Q: What does r2SCAN ΔSCF on r2SCAN+rVV10 geometries give for a surface Ru atom (bonded to 9 Ru, and to O of the adsorbate; 1.2 Å below the adsorbate-free surface's top heavy atom) beside intact adsorbed H2O on Ru(0001) surface with a 1/4 ML p(2×2) oxygen adlayer in hcp hollow sites (coverage 0.99 × 10¹⁴ cm⁻²)?
A: The binding energy of the Ru 3d5/2 photoemission line (zero at the Fermi level, calibrated using one measured line) is 279.70 eV, the Ru 3d5/2 relative binding energy (substrate line set to zero) is -0.30 eV, the initial-state component of the Ru 3d5/2 binding energy shift with respect to the substrate line is -0.27 eV and the relaxation contribution to the Ru 3d5/2 chemical shift with respect to the substrate peak is -0.03 eV.